DFT results

compound & space group & theory & nearest neighbours (Ca–Cu) [Å] & nearest neighbours (Ba–Cu) [Å] & nearest neighbours (Ba–Sr) [Å] \\
\hline
Ba2SrCaCu & P4/mmm, #123 & r²SCAN & 2.98 & 3.18 & 4.36 \\